Crystal; System; Method; Remark; Log10 of the net rate per site in s⁻¹, ignoring competing reactions (150 °C); Log10 of the net rate per site in s⁻¹, ignoring competing reactions (250 °C); Log10 of the net rate per site in s⁻¹, ignoring competing reactions (350 °C)
a-HfO2 slab with 6.7 surface OH per nm²; "reaction Hf(NMe2)4 → HfC8H24N4(H)* (in which the surface's O-H bond parts, with what it took from the surface in brackets; Hf(NMe2)4 = tetrakis(dimethylamido)hafnium) at a full inhibitor layer of butyl(dimethylamino)dimethylsilane (bound by SiMe2(nBu)(NMe2) + H* → SiC6H15* + C2H7N; 2.5 per nm²), less one molecule per cell,, in-plane cell area 1.19 nm², pressure of the gas 10 Pa"; transition-state theory on HSE06-D3(BJ)//r2SCAN+rVV10; "not checked against measurements; one patch of a glass that a learned potential made; the product can fall back, so it assumes a further step that takes 1 s; with estimated vibrations"; -4.3; -7.4; -9.6